Simulation summary

With r2SCAN+rVV10 with HSE06 band edges, we obtain for Co(0001) on BaO-ended BaSnO3(001) (cubic perovskite structure) (remark: the interface didn't stay intact) an electron Schottky barrier of -0.77 eV.
Calculations on Ca$_{5}$Ag$_{3}$ on SiGe (001) with r2SCAN with HSE06 band edges (remark: this method failed its lab check) yield an electron Schottky barrier of 0.30 eV and a hole Schottky barrier of 0.74 eV.
Calculations on R$\bar{3}$m PdCoO$_{2}$ (01$\bar{1}$2)/Fd$\bar{3}$m carbon (110) with r2SCAN+rVV10 with HSE06 band edges (remark: this method failed a lab check: a barrier's change between two metals on one substrate) yield an electron Schottky barrier of 3.65 eV and a hole Schottky barrier of 1.65 eV.
With r2SCAN+rVV10 with HSE06 band edges, we obtain for P63/mmc PtSn(10-11) on P4/nbm BaAl2Te4(100) (remark: this method failed a lab check: a barrier's change between two metals on one substrate) an electron Schottky barrier of 0.67 eV and a hole Schottky barrier of 1.34 eV.
With r2SCAN+rVV10 with HSE06 band edges, we obtain for 1L α-In$_{2}$Se$_{3}$ (tetrahedral indium down) contacted by nickel (100) (remark: the sheet didn't stay whole; this method failed a lab check: a barrier's change between two contacts, against spectra) an electron Schottky barrier of 0.268 eV and a hole Schottky barrier of 1.269 eV.
With r2SCAN+rVV10 with HSE06 band edges, we obtain for Fm$\bar{3}$m silver (110)/Cmcm aluminum titanate (010) (remark: this method failed a lab check: a barrier's change between two metals on one substrate) an electron Schottky barrier of 0.48 eV and a hole Schottky barrier of 4.24 eV.
With r2SCAN+rVV10 with HSE06 band edges, we obtain for Pm$\bar{3}$m LaCd (111)/Cmc2$_{1}$ disilicon dinitride oxide (100) (remark: this method failed a lab check: a barrier's change between two metals on one substrate) an electron Schottky barrier of 2.92 eV and a hole Schottky barrier of 3.73 eV.
With r2SCAN+rVV10 with HSE06 band edges, we obtain for P4/mmm Ba$_{2}$Nb$_{5}$O$_{9}$ (001)/P$\bar{4}$m2 AlInAs$_{2}$ (001) [zincblende (100)] (remark: this method failed a lab check: a barrier's change between two metals on one substrate) an electron Schottky barrier of 0.17 eV and a hole Schottky barrier of 1.23 eV.